DFT results

orthorhombic Cu2 Si1 Te4 Zn1 (Pmn2₁, #31)
functional: r2SCAN+rVV10
V/N: 26.2 A^3/atom